{"formula": "tetragonal AgBa2CuSb2Sr2", "sg": "P-4m2", "xc": "r2SCAN+rVV10", "remark": "doubtful: it includes the strain energy of another functional's geometry", "energy relative to the composition-weighted average of BaSrAgSb and BaSrCuSb in their F-43m forms [meV/atom]": 0.530}
{"formula": "cubic AgBa4Cu3Sb4Sr4", "sg": "P-43m", "xc": "r2SCAN+rVV10", "remark": "doubtful: it includes the strain energy of another functional's geometry", "energy relative to the composition-weighted average of BaSrAgSb and BaSrCuSb in their F-43m forms [meV/atom]": 0.410}